At the HSE06 ΔSCF on r2SCAN+rVV10 geometries level, a C atom (in C4H11N2, which has no bond to the surface; bonded to 3 H and C) of reacted N,N'-dimethylacetamidine (turned into C4H11N2 (with H from the slab, with no bond to the surface)) on SiO2(101) (α-cristobalite, single SiOH: 4.9 nm⁻²) (coverage 0.61 per nm²) (remark: not checked against measurements; other products may be lower) shows a core-level C 1s binding-energy shift (relative to C bonded to 3 H and C in gaseous HMe-amd) of 0.76 eV.